According to LAK on r²SCAN geometries, a Zn atom (bonded to 4 O; 2.01 Å from the defect) at an O vacancy holding one H (charge -1; as H on metal; the missing O was bonded to 1 Ga and 3 Zn; nearest metals Zn at 1.8 Å, Zn at 1.9 Å, Zn at 2.0 Å, Ga at 3.0 Å and In at 3.3 Å) in amorphous InGaZnO4 (remark: such values missed their lab check; a learned potential made the glass; it may ionize in a larger cell; metals trap two of the electrons, and in HSE06 such forms are almost never as stable as charge +1) has a quadrupole coupling C_Q of ⁶⁷Zn of 25.5 MHz.

At the HSE06 on r²SCAN geometries level, a Zn atom (bonded to 5 O; 2.38 Å from the defect) at an O vacancy holding two H (charge +2; as one H on metal and a hydroxyl; the missing O was bonded to 1 In, 1 Ga and 2 Zn; nearest metals Ga at 1.9 Å, Zn at 2.0 Å, Zn at 2.2 Å, In at 3.1 Å and Ga at 3.5 Å) in amorphous multicomponent oxide with In, Ga and Zn cations in a mole ratio of 1:3:6 (remark: such values missed their lab check; a learned potential made the glass) shows a quadrupole coupling C_Q of ⁶⁷Zn of -18.9 MHz.